Simulation summary

When Ga-site Sn near the a-Al₂O₃/a-InGa₃Zn₂O₈ interface (within non-crystalline InGa₃Zn₂O₈, 0.7 Å from interface no. 1) is calculated with r²SCAN (remark: one site in one model; one charge is only metastable; the glass itself may hold the carrier; the same calculation in HSE06 missed its lab check), the (+1/0) charge transition level above the a-InGa₃Zn₂O₈ VBM is 2.33 eV. We ran TASK on W on Ga's site with added H near the interface of amorphous HfO2 on amorphous InGa3Zn2O8 (5.8 Å into the amorphous InGa3Zn2O8 from interface 1) (remark: one site in one model; the glass itself may hold the carrier; includes a wider rearrangement of the stack; the same calculation in HSE06 missed its lab check) and found that its (+4/+3) charge transition level above the a-InGa₃Zn₂O₈ VBM is 2.19 eV.